compound; theory; remark; ε_s
zinc indium gallium tungsten oxide glass (Zn0.51In0.22Ga0.18W0.09O1.38); r²SCAN; a learned potential made the glass; 13.937
boron silicon strontium oxide glass (B0.64Si0.31Sr0.05O1.63); r²SCAN; a learned potential made the glass; 4.111
HfZrON glass (34.7 at.% Hf, 3.4 at.% Zr, 32.8 at.% O and 29.1 at.% N); r²SCAN; a learned potential made the glass; 24.098
hafnium yttrium titanium oxide glass (Hf0.52Y0.37Ti0.11O1.815); r²SCAN; a learned potential made the glass; 19.494
Se-Sn-As-Ge glass (15 at.% Sn, 13 at.% As and 7 at.% Ge, balance Se); r²SCAN; a learned potential made the glass; 13.564
Ge-Se-As glass (37 at.% Se and 24 at.% As, balance Ge); r²SCAN; a learned potential made the glass; 19.778
tin zirconium gallium tungsten oxide glass (Sn0.67Zr0.2Ga0.08W0.05O2.01); r²SCAN; a learned potential made the glass; 16.731
AlSiON glass (24.1 at.% Al, 15.4 at.% Si, 47.1 at.% O and 13.3 at.% N); r²SCAN; a learned potential made the glass; 7.750